Calculated properties

glassy InGaZnO4, In atom (bonded to 5 O; 2.51 Å from the defect) at interstitial H (charge -1; as a hydroxyl; nearest metals In at 2.5 Å, Ga at 2.6 Å, Ga at 2.7 Å, In at 2.8 Å and Ga at 2.9 Å); r²SCAN (remark: such values missed their lab check, which had only other elements; a learned potential made the glass; metals trap two of the electrons, and in HSE06 such forms are almost never as stable as charge +1); nuclear quadrupole interaction constant C_Q(¹¹⁵In): 305 MHz; asymmetry parameter η of the electric field gradient tensor: 0.64
glassy In2O3, In atom (bonded to 6 O; 2.79 Å from the defect) at interstitial H (charge +1; as a hydroxyl; nearest metals In at 2.4 Å, In at 2.4 Å, In at 2.8 Å, In at 2.9 Å and In at 3.3 Å); LAK on r2SCAN geometries (remark: such values missed their lab check, which had only other elements; a learned potential made the glass); nuclear quadrupole interaction constant C_Q(¹¹⁵In): -135 MHz
amorphous In-Ga-Zn-O (In:Ga:Zn = 1:2:1), In atom (bonded to 4 O and 1 H; to 6 O without the defect; 1.81 Å from the defect) at an O vacancy holding one H (charge -1; as H on metal; the missing O was bonded to 1 In, 1 Ga and 1 Zn; nearest metals In at 2.0 Å, Zn at 2.1 Å, Ga at 2.6 Å, Ga at 3.2 Å and Zn at 3.5 Å); LAK on r2SCAN geometries (remark: such values missed their lab check, which had only other elements; a learned potential made the glass; metals trap two of the electrons, and in HSE06 such forms are almost never as stable as charge +1; includes a lasting rearrangement of the glass); nuclear quadrupole interaction constant C_Q(¹¹⁵In): 212 MHz
amorphous In-Ga-Zn-O (In:Ga:Zn = 3:1:1), In atom (bonded to 5 O and 1 H; to 6 O without the defect; 2.01 Å from the defect) at an O vacancy holding one H (charge -1; as H on metal; the missing O was bonded to 2 In and 2 Zn; nearest metals Zn at 2.0 Å, In at 2.3 Å, In at 2.4 Å, Ga at 2.5 Å and Zn at 2.6 Å); LAK on r2SCAN geometries (remark: such values missed their lab check, which had only other elements; a learned potential made the glass; it may ionize in a larger cell; metals trap two of the electrons, and in HSE06 such forms are almost never as stable as charge +1); nuclear quadrupole interaction constant C_Q(¹¹⁵In): 159 MHz
amorphous In-Ga-Zn oxide (In:Ga:Zn = 5:1:3), In atom (bonded to 6 O; 3.91 Å from the defect) at an O vacancy holding one H (charge -1; as H on metal; the missing O was bonded to 2 In, 1 Ga and 1 Zn; nearest metals Ga at 2.0 Å, In at 2.2 Å, In at 2.2 Å, Zn at 2.3 Å and In at 3.4 Å); r²SCAN (remark: such values missed their lab check, which had only other elements; a learned potential made the glass; it may ionize in a larger cell; metals trap two of the electrons, and in HSE06 such forms are almost never as stable as charge +1); nuclear quadrupole interaction constant C_Q(¹¹⁵In): -87 MHz; asymmetry parameter η of the electric field gradient tensor: 0.05
amorphous In-Ga-Zn oxide (In:Ga:Zn = 4:1:1), In atom (bonded to 5 O at 2.04 to 2.33 Å), defect-free, quenched sample 2; r²SCAN (remark: such values missed their lab check, which had only other elements; a learned potential made the glass); nuclear quadrupole interaction constant C_Q(¹¹⁵In): 109 MHz; asymmetry parameter η of the electric field gradient tensor: 0.73
amorphous InGaO_x (In/Ga = 1/1), In atom (bonded to 6 O at 2.09 to 2.43 Å), melt-quench model no. 4, without defects; r²SCAN (remark: such values missed their lab check, which had only other elements; a learned potential made the glass); nuclear quadrupole interaction constant C_Q(¹¹⁵In): -162 MHz; asymmetry parameter η of the electric field gradient tensor: 0.67
amorphous InGaO_x (In/Ga = 3/1), In atom (bonded to 6 O at 2.05 to 2.34 Å), melt-quench model no. 2, without defects; r²SCAN (remark: such values missed their lab check, which had only other elements; a learned potential made the glass); nuclear quadrupole interaction constant C_Q(¹¹⁵In): 141 MHz; asymmetry parameter η of the electric field gradient tensor: 0.19
amorphous InGaO_x (In/Ga = 1/5), In atom (bonded to 5 O; 3.03 Å from the defect) at an O vacancy (charge +2; the missing O was bonded to 3 Ga; nearest metals Ga at 2.0 Å, Ga at 2.1 Å, Ga at 2.5 Å, In at 3.0 Å and Ga at 3.3 Å); HSE06 on r2SCAN geometries (remark: such values missed their lab check, which had only other elements; a learned potential made the glass; the sign means little, as η is near 1); nuclear quadrupole interaction constant C_Q(¹¹⁵In): 199 MHz
amorphous In-Ga-Zn-O (In:Ga:Zn = 2:1:2), In atom (bonded to 6 O at 2.10 to 2.35 Å), melt-quench model no. 4, without defects; r²SCAN (remark: such values missed their lab check, which had only other elements; a learned potential made the glass); nuclear quadrupole interaction constant C_Q(¹¹⁵In): 177 MHz; asymmetry parameter η of the electric field gradient tensor: 0.44
amorphous In-Ga-Zn-O (In:Ga:Zn = 10:1:1), In atom (bonded to 5 O; 2.84 Å from the defect) at interstitial H (charge +1; as a hydroxyl; nearest metals In at 2.7 Å, In at 2.7 Å, In at 2.8 Å, In at 2.8 Å and In at 2.9 Å); r²SCAN (remark: such values missed their lab check, which had only other elements; a learned potential made the glass); nuclear quadrupole interaction constant C_Q(¹¹⁵In): 193 MHz; asymmetry parameter η of the electric field gradient tensor: 0.38
amorphous In-Ga-Zn-O (In:Ga:Zn = 2:2:1), In atom (bonded to 5 O; 2.87 Å from the defect) at interstitial H (charge +1; as a hydroxyl; nearest metals Zn at 2.5 Å, Zn at 2.6 Å, Ga at 2.7 Å, In at 2.7 Å and In at 2.9 Å); LAK on r2SCAN geometries (remark: such values missed their lab check, which had only other elements; a learned potential made the glass); nuclear quadrupole interaction constant C_Q(¹¹⁵In): 185 MHz